Computed values

When a substitutional sulfur dopant neighboring fluorine at an interstitial site in Si-I (charge state 0, C1 symmetry, close to Cs) is calculated with RPBE at r2SCAN's lattice, the bond length F-Si (at the defect, 64-site cell, one k-point) is 1.650 Å and the mean distance from S to 3 Si neighbours (for the defect's S, 64-site cell, one k-point) is 2.320 Å.